V₅Cr [P6₃/mmc], (10-10) slab, d_slab = 8.5 Å | HSE12s | work function: 4.06 eV
Au₂Al [Pnma], (001) slab, d_slab = 4.4 Å | r2SCAN+SOC | work function: 4.81 eV